Calculated properties

Crystal; Space group; Case; Theory; Result
HfPdSi (010) surface; P21/m, No. 11; 5.8 Å thick; HSE12s; work function φ 4.4 eV
TiV5Mn4; P4/mmm, No. 123; -; DFT (PBEsol); bulk modulus B 230 GPa
ScHfP2; I41/amd; -; HISS; density of states N(E) averaged over approximately EF ± 0.2 eV 0.272 states/eV per atom
Cd3Zn3S4Se2; P-4m2, No. 115; neutral Cd_Zn defect (next to 2 S and 2 Se), 24-atom supercell, elemental reference states; MACE-MPA-0 (machine-learned potential); defect formation enthalpy ΔHf 0.3 eV